PBEsol predicts that NaLi2Sb (No. 160) has an average volume per atom of 24.5 Å3/atom.

optPBE-vdW gives ordered Ge0.25Si0.75 (No. 10) a calculated energy band gap of 0.37 eV.

HSE06 predicts that VPd2Ni (No. 123) has an average volume per atom of 13.3 Å3/atom.

HSE06 gives CdPt5As (No. 123) (remark: without LO-TO splitting) an ω_max(Γ) of 234 cm⁻¹.

PBEsol gives HfPtSn2S8 (C2/m) an incompressibility of 41 GPa.

r2SCAN predicts that Ga5NAs4 (I-4) has a hole conductivity effective mass (directional harmonic mean) of 0.144 m₀.

LDA predicts that In2GeO (R-3m) (remark: doubtful) has a density of states within about 0.2 eV of the Fermi energy of 0.304 states/eV per atom.

HSE06 gives YScCu6 (No. 123) (remark: without LO-TO splitting) an ω_max(Γ) of 248 cm⁻¹.